First-principles data

Formula	Symmetry	Case	Method	Remark	Result
Na2SO4	Fddd	(001) facet	HSE06, as a correction to r2SCAN	about 2.1 eV less on a face of like energy	HSE06 depth of the valence band maximum below the vacuum level 8.37 eV; electron affinity (EA) from the HSE06 hybrid functional 1.24 eV
Ti2Nb3O7(PO4)3	P2/c	-	r2SCAN meta-GGA	-	modulus of rigidity 68 GPa; Young's modulus 168 GPa